How well do first-principles methods describe HgRhF6 (R-3)?

Lattice constant a: calculated: r2SCAN 5.147 Å | lab: 5.133 Å (LiSbF6 type)